SrNiF6 in R-3m, #166, (11-20) facet, 10.7 Å thin film by PBEsol+U => calculated band gap 1.3 eV
NbW2MoS8 in Imm2, neutral Mo-on-W antisite, 24-atom cell, from the pure elements by r2SCAN+D3(BJ) => E_f -0.2 eV
Mg4SeTe3 in R3m, #160, As on the Se site, on 1 of 4 sublattice sites by r2SCAN => substitutional energy 2.8 eV
PtNi3B2 in Fmm2 by r2SCAN => cell volume per atom 10 Å³ per atom
Li2CN2 in I4/mmm, (100) surface, 3.7 Å film by LAK => electron affinity 1.3 eV
Mn3SnGe2 in P6/mmm, #191, In on the Ge site, on 1 of 12 sublattice sites by MACE-MPA-0 (machine-learned potential) => substitutional energy 1.0 eV
La2Ru3RhGe4 in P-4m2, neutral La vacancy, 30-atom cell by PBEsol => density of states N(E) averaged over approximately E_F ± 0.4 eV 0.513 states/eV per atom
Sr2YRh4Sb3 in P-4m2, #115, neutral missing Sr atom, 30-atom host supercell by PBEsol (remark: doubtful: the average over energy may be far from the value at the Fermi level itself, and can even change the other way) => density of states N(E) averaged over approximately E_F ± 0.4 eV 0.648 states/eV per atom
VWO5 in P4/n, #85 by PET-OMat-S (machine-learned potential) => polycrystalline shear modulus in the Voigt-Reuss-Hill approximation 18.14 GPa, E_VRH 46.52 GPa, elastic modulus C11 135.5 GPa, elastic modulus C12 41.72 GPa, elastic modulus C13 27.00 GPa, elastic modulus C33 18.95 GPa
HfPtGe in Pnma, #62, neutral Ge on the Pt site, 24-atom host supercell by HSE06 => calculated HOMO-LUMO energy gap ΔE_HL 0.000 eV
LaAuO3 in P21/m, #11 by HSE06 => calculated largest spacing between adjacent energy levels near the Fermi level 3.396 eV, calculated HOMO-LUMO energy gap ΔE_HL 3.396 eV
Sc3O in P6322, #182, neutral missing Sc atom, 24-atom host supercell by LDA => density of states N(E) averaged over approximately E_F ± 0.4 eV 1.282 states/eV per atom
Mo7W2Ir3Pt3Al9 in P1 by PET-OMAD-S (machine-learned potential) => polycrystalline shear modulus in the Voigt-Reuss-Hill approximation 80.47 GPa, E_VRH 214.4 GPa, highest zone-center phonon frequency of the computed cell 492.5 1/cm, enthalpy of mixing ΔH_mix from the P3 end members Mo3IrPtAl3 and W3IrPtAl3 -0.894 meV per atom, ν_H 0.333, polycrystalline longitudinal elastic wave velocity v_l 5.299 km s⁻¹
Pt3TeS3Se2 in P3m1, neutral Te vacancy, 36-atom cell by rVV10 => density of states N(E) averaged over approximately E_F ± 0.4 eV 0.282 states/eV per atom
NaBi3O4Br2 in Amm2, #38, (110) facet, 7.8 Å thin film by r2SCAN+D4 => electron affinity 2.8 eV
Y2ZnAl in P4/mmm, (110) surface, 7.5 Å film by WC (remark: doubtful: it includes the strain energy of another functional's geometry) => E_surf 1.4 J/m^2